| Compound | Case | Functional | Remark | NQCC C_Q for ¹⁷O [MHz] |
|---|---|---|---|---|
| amorphous InGaZnO4 (cooled at 3 K/ps) | O atom (bonded to 2 In and 1 Zn at 1.93 to 2.06 Å), defect-free, quenched sample 1 | r2SCAN with semicore states | such values missed their lab check; a learned potential made the glass | 5.02 |